Calculated properties

| crystal | symmetry | case | functional | remark | result |
|---|---|---|---|---|---|
| the reaction Si3H8* → SiH3SiHSiH3* + H* on Si-terminated C54-TiSi2(111) precovered with 3.7 N(CH3)2 per nm² | - | 1.36 nm² cell | harmonic transition-state theory on optB88-vdW//rev-vdW-DF2 | the same calculation in rev-vdW-DF2 missed its lab check on clean surfaces' barriers; an adsorbed state may be short-lived; it may split as it lands; the layer rearranges into a higher form than its reference, and a lower one may exist | lg(k_fwd/s⁻¹) at 200 °C 4.4; lg(k_fwd/s⁻¹) at 300 °C 5.5; lg(k_fwd/s⁻¹) at 400 °C 6.3 |
| bare Ir(100) following fluorine adsorption, 6.8 × 10¹⁴ cm⁻² F added | - | removal of one surface atom as Ir(g), 1.18 nm² cell | rev-vdW-DF2//r²SCAN+rVV10 | not checked against measurements; an upper bound | energy of removal at the most favourable site found, using surface ligands where any are needed 8.01 eV |
| Si | - | substitutional Sb neighboring substitutional Te, in its lowest form at each charge | hybrid DFT (HSE06) | - | hydrostatic strain-induced shift in formation energy for charge state q = 0 at ΔV/V = -1.5% 199 meV; hydrostatic strain-induced shift in formation energy for charge state q = 0 at ΔV/V = +1.5% -197 meV; formation energy shift for q = 0 under -2% in-plane biaxial strain on (001), energetically preferred orientation 266 meV; strain-induced shift in formation energy for the lowest-energy defect orientation, uniaxial stress along [110], -1% strain, q = 0 51 meV; strain-induced shift in formation energy for the lowest-energy defect orientation, uniaxial stress along [110], +1% strain, q = 0 -103 meV |
| ZrSiO4 | I41/amd | oxygen–silicon divacancy, charge -1, spin 1/2, about C1 symmetry, nucleus: Zr with 8 O at 1.92 to 2.38 Å, 4.51 Å from the atom with the most spin | r²SCAN on HSE06 geometries | this charge is never the stable one; the sign means little, as η is near 1 | CQ(⁹¹Zr) 42.0 MHz |
| C | Fd-3m | Cl on C's site, net spin 2 μB at charge +1 and 3 μB at charge 0 | DFT (r2SCAN) | the spin is unsure; such energies were too low in their lab check | vertical emission energy for radiative electron capture at charge state +1 1.51 eV; vertical excitation energy from the defect level to the CBM, initial charge state 0 2.90 eV; vertical emission energy for radiative hole capture at charge state 0 1.46 eV; vertical valence-band-to-defect transition energy, initial charge +1 2.85 eV |
| Si-Cl cleavage reaction between the OH⁻ anion and halogen-etched silicon in aqueous media (cluster model: Si(SiH3)3-Cl) | - | 1 further explicit water, etchant at 1 mol/L, direct path with no adduct | ωB97M-V/SMD//B3LYP-D4 | this method missed its lab check; no saddle was found, so a constrained structure stands in for it; with so few waters the separated reactants lie too high, so the etchant seems too reactive | transition-state electronic energy relative to separated reactants, Si-O bond making, Si-Cl scission and H transfer -19.9 kJ mol⁻¹ |
| the gas-phase protolysis ZrCl4 + HN(CH3)2 → Zr(N(CH3)2)Cl3 + HCl | - | - | r²SCAN-D4//ωB97X-D3(BJ) | the same calculation in ωB97M-V missed its lab check on transition metals' reaction enthalpies | ΔHr(T = 298 K) 59.8 kJ mol⁻¹ |
| 4H-SiC | - | substitutional Be on the C site, 4H polytype, charge +1, spin 3/2, on the quasi-cubic site of C, about C3v symmetry, nucleus: Be with 4 Si at 2.10 to 2.11 Å, part of the defect and with the most spin | r²SCAN on HSE06 geometries | this charge is never the stable one | isotropic hyperfine coupling constant for ⁹Be -6.77 MHz; dipolar hyperfine coupling constant T of ⁹Be (A∥ = a_iso + 2T) -0.08 MHz; ⁹Be quadrupole coupling constant 0.03 MHz; spin density integrated over the atom's Voronoi cell 0.958 electrons |